DFT results

r2SCAN + transition-state theory gives Cl_O in amorphous In-Ga-Zn-O (In:Ga:Zn = 5:1:3) (averaged across sites) (remark: a learned potential made the glass; not checked against measurements; a lower hop is often missed; one hop doesn't show how mobile it is) a log10 of the lowest-barrier Cl jump rate, s⁻¹, charge state +1, T = 100 °C of -4.3, a log10 of the lowest-barrier Cl jump rate, s⁻¹, charge state +1, T = 250 °C of 0.6 and a log10 of the lowest-barrier Cl jump rate, s⁻¹, charge state +1, T = 400 °C of 3.3.
r2SCAN + transition-state theory predicts that an O vacancy in amorphous In-Ta oxide (In:Ta = 5:1) (mean over sites) (remark: a learned potential made the glass; not checked against measurements; leaves out hops that are too fast for the theory, which lowers the mean) has a lg(k/s⁻¹) of lowest-barrier vacancy hopping at 100 °C in charge state +2 of 4.2, a lg(k/s⁻¹) of lowest-barrier vacancy hopping at 250 °C in charge state +2 of 6.7 and a lg(k/s⁻¹) of lowest-barrier vacancy hopping at 400 °C in charge state +2 of 7.6.
DD-PBE0 + transition-state theory with r2SCAN prefactors predicts that H interstitial in an amorphous In-Mg mixed oxide (In:Mg = 5:1 by moles of metal) (averaged across sites) (remark: a learned potential made the glass; not checked against measurements) has a base-10 logarithm of the transition-state-theory rate (per second) of the lowest-barrier proton migration step to another O, q = +1, 100 °C of 5.7 and a base-10 logarithm of the transition-state-theory rate (per second) of the lowest-barrier proton migration step to another O, q = +1, 250 °C of 7.8.
HSE06 (relaxed in HSE06) + transition-state theory with r2SCAN prefactors predicts that amorphous indium gallium zinc oxide (In:Ga:Zn = 4:2:3 in atomic ratio) with interstitial oxygen (averaged across sites) (remark: a learned potential made the glass; not checked against measurements; it may sooner change its charge at some sites; a lower hop is often missed) has a log10 Γ for the lowest-barrier hop of the extra oxide ion, Γ in s⁻¹, q = -2, 100 °C of 4.4, a log10 Γ for the lowest-barrier hop of the extra oxide ion, Γ in s⁻¹, q = -2, 250 °C of 6.9 and a log10 Γ for the lowest-barrier hop of the extra oxide ion, Γ in s⁻¹, q = -2, 400 °C of 8.2.
HISS + transition-state theory with r2SCAN prefactors gives H interstitial in an amorphous In-Zn mixed oxide (In:Zn = 2:1 by moles of metal) (averaged across sites) (remark: a learned potential made the glass; not checked against measurements; leaves out hops that are too fast for the theory, which lowers the mean) a base-10 logarithm of the transition-state-theory rate (per second) of the lowest-barrier proton migration step to another O, q = +1, 400 °C of 7.5.
r2SCAN + transition-state theory gives oxygen vacancy occupied by two hydrogen atoms in low-density amorphous InGaZnO4 (4.75 g/cm³) (averaged across sites) (remark: a learned potential made the glass; not checked against measurements) an order of magnitude (log10) of the per-second rate of the lowest-barrier H hop among the metals at 100 °C, charge state 0 of 3.0, an order of magnitude (log10) of the per-second rate of the lowest-barrier H hop among the metals at 250 °C, charge state 0 of 6.0 and an order of magnitude (log10) of the per-second rate of the lowest-barrier H hop among the metals at 400 °C, charge state 0 of 7.6.
r2SCAN + transition-state theory predicts that interstitial F in amorphous In-Ga-Zn oxide (In:Ga:Zn = 2:2:1) (mean over sites) (remark: a learned potential made the glass; not checked against measurements; a lower hop is often missed; one hop doesn't show how mobile it is) has a log10 of the lowest-barrier F jump rate, s⁻¹, charge state -1, T = 100 °C of 1.2, a log10 of the lowest-barrier F jump rate, s⁻¹, charge state -1, T = 250 °C of 4.5 and a log10 of the lowest-barrier F jump rate, s⁻¹, charge state -1, T = 400 °C of 6.3.
DD-PBE0 + transition-state theory with r2SCAN prefactors gives the N2 interstitial in amorphous Ga-Zn oxide with a cation ratio of Ga:Zn = 1:5 (mean over sites beside voids) (remark: a learned potential made the glass; not checked against measurements; a lower hop is often missed; one hop doesn't show how mobile it is) a log10 of the per-second rate of N2 relocation over the lowest barrier, 0 charge state, 100 °C of -7.8, a log10 of the per-second rate of N2 relocation over the lowest barrier, 0 charge state, 250 °C of -1.9 and a log10 of the per-second rate of N2 relocation over the lowest barrier, 0 charge state, 400 °C of 1.4.
HISS + transition-state theory with r2SCAN prefactors gives V_O in a-In-Sc-O (In:Sc = 5:1) (averaged across sites) (remark: a learned potential made the glass; not checked against measurements) a lg(k/s⁻¹) of lowest-barrier vacancy hopping at 100 °C in charge state +2 of 4.2, a lg(k/s⁻¹) of lowest-barrier vacancy hopping at 250 °C in charge state +2 of 6.7 and a lg(k/s⁻¹) of lowest-barrier vacancy hopping at 400 °C in charge state +2 of 8.1.
r2SCAN + transition-state theory predicts that missing oxygen atom in amorphous In-Ga-Zn oxide with In, Ga and Zn in the atomic ratio 1:4:1 (averaged across sites) (remark: a learned potential made the glass; not checked against measurements) has a lg(k/s⁻¹) of lowest-barrier vacancy hopping at 100 °C in charge state +2 of 4.4, a lg(k/s⁻¹) of lowest-barrier vacancy hopping at 250 °C in charge state +2 of 6.9 and a lg(k/s⁻¹) of lowest-barrier vacancy hopping at 400 °C in charge state +2 of 8.3.
HSE06 (relaxed in HSE06) + transition-state theory with r2SCAN prefactors gives amorphous indium hafnium zinc oxide (In:Hf:Zn = 3:1:2 in atomic ratio) with interstitial hydrogen (averaged across sites) (remark: a learned potential made the glass; not checked against measurements; in r2SCAN it would probably ionise first at some sites) a log10 rate constant (s⁻¹) at 100 °C for transfer of H from metal to oxygen forming OH, lowest-barrier path, charge state -1 of -0.3, a log10 rate constant (s⁻¹) at 250 °C for transfer of H from metal to oxygen forming OH, lowest-barrier path, charge state -1 of 3.5 and a log10 rate constant (s⁻¹) at 400 °C for transfer of H from metal to oxygen forming OH, lowest-barrier path, charge state -1 of 5.7.
HSE06 (relaxed in HSE06) + transition-state theory with r2SCAN prefactors gives V_O in a-In-Si-O (In:Si = 5:1) (averaged across sites) (remark: a learned potential made the glass; not checked against measurements) a lg(k/s⁻¹) of lowest-barrier vacancy hopping at 100 °C in charge state +2 of 3.6, a lg(k/s⁻¹) of lowest-barrier vacancy hopping at 250 °C in charge state +2 of 6.3 and a lg(k/s⁻¹) of lowest-barrier vacancy hopping at 400 °C in charge state +2 of 7.8.